crystal	symmetry	case	functional	remark	net μ_spin per cell [μ_B]	highest spin magnetic moment among all atomic sites [μ_B]
ScInMn2O6	R3	Ga substituting for In, 1 in 4	r2SCAN	-	32	4.020
SnPb3O6	#148	In-for-Pb substitution (site 1 of 2), In doping level: 8.33%	r²SCAN+rVV10	doubtful: the moment doesn't fit the electron count, so bands are partly filled on this k-mesh	0.880	0.042
RbMnCl2Br	I4/mcm	neutral Br vacancy, 30-atom cell	r²SCANh	doubtful	0.000	4.514
Cu2CdSiS3Te	Cm	Bi substituting for S (site 1 of 2), 1 in 12	MVS	-	1	0.324